Calculated properties

compound & space group & functional & remark & net magnetic moment μ [μB/atom] \\
\hline
wurtzite MgTe & - & r²SCAN & - & 0.00 \\
ThNiPt$_2$ & No. 62 & r²SCAN & - & 0.00 \\
MgTiF6 & R-3 & r²SCAN & - & 0.00 \\
YGe$_2$ & No. 63 & r²SCAN & - & 0.00 \\
CsAuO & No. 139 & GGA-PBE & - & 0.00 \\
NaRh2GaP & I4mm & r²SCAN+rVV10 & - & 0.00 \\
GdHS & No. 194 & GGA-PBE & - & 0.00 \\
GdRe$_2$Si$_2$ & No. 139 & r²SCAN & - & 1.44 \\
TlSc$_2$F$_7$ & No. 65 & r²SCAN+rVV10 & - & 0.00 \\
SrPdGe & No. 198 & r²SCAN & - & 0.00 \\
NdScSb & No. 139 & GGA-PBE & 4f moments left out & 0.00 \\
Na$_2$GeOSe$_2$ & No. 36 & r²SCANh & - & 0.00 \\